DFT results

compound & system & theory & Si-O-Si angle [degrees] \\
\hline
c-Si & ($\mathrm{Sb_{Si}}$ + $\mathrm{O_{i}}$) complex, charge +1, C1 but nearly Cs symmetry, atom: the defect's O, with 2 Si as neighbours & r²SCAN & 170 \\